First-principles data

| Crystal | Space group | Case | Method | E_vac − E_F [eV] |
|---|---|---|---|---|
| Sc6RhTe2 | P-62m | (10-10) surface | r²SCAN | 3.17 |
| Tm2Hg | Pnma | (101)-oriented surface | r2SCAN+rVV10 | 3.52 |
| Nd2Rh2Pd4B | P4/mmm | (101)-oriented surface | r²SCAN | 3.70 |
| YNiIn2 | Cmcm | (021)-oriented surface, non-spin-polarized | r²SCAN | 3.80 |
| ScTi2Al5 | I4/mmm | (101)-oriented surface | r²SCAN | 4.17 |
| V5C2 | C2/m | (150)-oriented surface | r²SCAN | 3.42 |
| LaMg3Ga2 | C2/m | (100)-oriented surface | r²SCAN | 3.52 |
| NaAg3Al2 | P6/mmm | (11-21)-oriented surface | r²SCAN | 4.11 |
| dicobalt boride (Co2B) | I4/mcm | (001)-oriented surface | r²SCAN | 5.15 |
| ZrRhCu2 | Pmmn | (010)-oriented surface | r2SCAN+rVV10 | 4.49 |
| thiospinel CuTi2S4 | Fd-3m | (310)-oriented surface | r²SCAN | 5.17 |
| Sc2InS | P63/mmc | (10-12)-oriented surface | r²SCAN | 3.10 |
| Zr3AlO | Pm-3m | (110) surface | r²SCAN | 3.19 |
| AgSn4Se5 | I4/m | (001)-oriented surface | r2SCAN+rVV10 | 4.48 |
| LiSn | Fd-3m | (111)-oriented surface | r2SCAN+rVV10 | 2.88 |
| La3Ta2N6 | I4/mmm | (001) surface | r²SCAN | 1.76 |
| Zr3Ir | I-42m | (100)-oriented surface | r²SCAN | 3.55 |
| Ca2Pt2In | C2/c | (111) surface | r²SCAN | 2.69 |
| LaRuGe2 | P21/m | (100)-oriented surface | r²SCAN | 2.95 |
| BaRh2Si2 | P21/c | (110)-oriented surface | r²SCAN | 2.54 |
| AuGe4 | Ccce | (010)-oriented surface | r²SCAN | 4.43 |
| YMgZn2 | Fm-3m | (211)-oriented surface | r²SCAN | 3.51 |
| Y8TiN6 | R-3 | (2-1-19) surface | r²SCAN | 2.61 |
| Li2In5 | P4/mbm | (310) surface | r²SCAN | 3.86 |